B$_{5}$P$_{3}$Sb$_{2}$ in #160, (0001) biaxial strain, ε = +1% by r2SCAN => theoretical bandgap 0.34 eV